{"compound": "AlCd2AgTe4", "space_group": "I-42m, tetragonal", "method": "HSE06 hybrid DFT", "calculated smallest direct gap [eV]": 1.769}
{"compound": "SnHf2As3", "space_group": "P-4m2, tetragonal", "method": "BEEF-vdW", "formation energy [eV/atom]": -0.52}
{"compound": "In3SbP3As", "space_group": "Amm2, orthorhombic", "method": "DFT (PBEsol)", "remark": "without LO-TO splitting", "highest zone-center phonon [cm-1]": 340}
{"compound": "Nb4Cu", "space_group": "Fmmm", "method": "DFT (PBEsol)", "bulk modulus [GPa]": 178}
{"compound": "BaCu2Ga", "space_group": "R-3m", "method": "DFT (PBEsol)", "formation energy [eV/atom]": -0.22}
{"compound": "MgCdZn2TeS3", "space_group": "Cm", "method": "DFT (PBEsol)", "formation energy [eV/atom]": -0.77}
{"compound": "CoCa2O3", "space_group": "P-3m1, trigonal", "method": "r2SCAN meta-GGA", "remark": "doubtful: the run may have ended in a false, metastable or unconverged electronic or spin state; without LO-TO splitting", "highest zone-center phonon [cm-1]": 529}
{"compound": "AlB2Sb3", "space_group": "P3m1, trigonal", "method": "r2SCAN meta-GGA", "density [g/cm³]": 5.284, "mean distance to the nearest neighbour [Å]": 2.340, "lattice constant a [Å]": 3.908, "lattice constant c [Å]": 9.833, "mean distance from the Sb site to its first shell of neighbours [Å]": 2.398}